Computed values

compound	symmetry	theory	remark	static k value
SrNiSeO₆	P312	SG4	doubtful	11